Simulation summary

Calculations on interstitial O near the Al2O3/In0.5Ga0.5As(001) interface, the In0.5Ga0.5As being As-terminated (8.6 Å into the In0.5Ga0.5As from interface 1, the upper As-terminated (001) face of In0.5Ga0.5As against Al2O3, bonded to 1 As + 1 Ga at charge 0, bonded to 2 Ga + 2 In at charge -2, Fermi level at the VBM of In0.5Ga0.5As, against O2 molecules) with r2SCAN (remark: one site in one model; not checked against measurements) yield a formation energy (charge 0) of -1.26 eV.
Calculations on interstitial nitrogen adjacent to a tantalum vacancy defect in Ta2Si [I4/mcm] with PBEsol (remark: not checked against measurements) yield a formation energy relative to that of N's most stable site (extreme Ta-rich limit, where a native defect costs no energy) of 3.78 eV, a formation energy relative to that of N's most stable site (extreme Si-rich limit, where a native defect costs no energy) of 1.35 eV and a formation energy relative to that of N's most stable site (chemical potentials midway between their two extremes) of 2.32 eV.
With DD-RSH-CAM, we obtain for Ba on Zn's site in MgZnO2 [Pmc21] (an ordered alloy) (remark: a charge may not be stable; a further charge may be stable) a highest stable charge of 1 e.
Calculations on *Co(CO)3(NO) decomposition to *Co(CO)2(NO) + *CO over the Si-terminated (111) facet of CoSi2 already covered by 5.4 Co adatoms per nm² (slab cell with a surface area of 1.12 nm²) with rev-vdW-DF2 (remark: this method missed its lab check on clean surfaces' barriers; no saddle was found on the path) yield an energy of the proposed path's top relative to the gas-phase reactant of -2.74 eV.
Calculations on the etch step (*Ge)(*Si)Si(OH)2 + H2O(g) + H2O(g) → (*Si)Si(OH)3 + *GeH + H2O(g) (H2O breaking the Si-Ge back bond, with a second H2O as the proton's relay; once the site has reacted with 1 H2O) on (2×1)-reconstructed Si0.5Ge0.5(100) surface with each dimer atom terminated by one hydrogen atom (Si centre, initial d(Si–O) = 1.64, 1.65 Å, d(Si–Si) = 2.36 Å, d(Si–Ge) = 2.40 Å, breaking the bond initially 2.40 Å long, 1.22 nm² cell) with rev-vdW-DF2//r2SCAN+rVV10 (remark: r2SCAN+rVV10 missed its lab check on barriers; one random arrangement of the alloy) yield an activation barrier (from the adsorbed state) of 1.26 eV, a transition-state energy (relative to the separated reactants) of 0.22 eV and a reverse barrier (from the adsorbed products) of 1.03 eV.
With HSE06 ΔSCF, we obtain for a Ga atom (bonded to 3 O at 1.81 to 1.84 Å and 1 N at 1.91 Å; bonded to the added N; 4.9 Å into the amorphous InGaZn4O7 from the interface) at N on O's site with added H (charge 0; 6.8 Å into the amorphous InGaZn4O7 from the interface) in a stack of amorphous HfO2 on amorphous InGaZn4O7 (remark: atoms' shifts narrowly missed their lab check; one small model of the interface) a core-level Ga 2p binding-energy shift (relative to the mean line inside the amorphous InGaZn4O7 without the defect) of -0.58 eV.
Calculations on a calcium-for-indium substitution in ordered In0.75Al0.25As [P-43m] (ordered alloy, chemical potentials referenced to the elemental phases) with rev-vdW-DF2 with HSE06 band edges (remark: not checked against measurements) yield a formation energy with Fermi level in mid gap of -0.26 eV and a most stable charge with Fermi level in mid gap of -1 e.
With LC-ωPBE-D3(BJ)/SMD//B3LYP-D4, we obtain for HF-assisted H2O2 oxidation of the Si–H bond in Si(SiH3)F2-H in water (Si cluster model) (stepwise oxidation by 1 molar preassociated etchant with 3 added explicit waters) (remark: this method missed its lab check; in ωB97M-V/SMD it lies below a neighboring minimum, so is no barrier from that side) a Gibbs energy of the first transition state relative to the separated reactants (Si-O forms and H transfer, 25 °C) of 34.5 kJ/mol.